| Compound | Space group | System | Functional | Remark | Substitution energy E_sub [eV] |
|---|---|---|---|---|---|
| calcium bismuth oxide Ca2Bi2O7 | Imma, no. 74 | Sb_Bi defect (site 1 of 2), 1/8 substitution | DFT (LDA) | doubtful: it includes the strain energy of another functional's geometry | -2.22 |
| calcium monoaluminate | P2_1/m, no. 11 | Re_Al defect (site 1 of 2), 1/8 substitution | hybrid DFT (HSE06) | doubtful: it includes the strain energy of another functional's geometry | 6.98 |
| scandium manganese sulfide Sc2MnS4 | I4_1/amd, no. 141 | In_Sc defect, 1/8 substitution | DFT (r2SCAN) | not the ground state | 3.79 |
| La2Ni3CuAs4 | P-4m2 | Pt substituting for Cu, 1 in 4 | r2SCAN+rVV10 | doubtful: it includes the strain energy of another functional's geometry | -0.44 |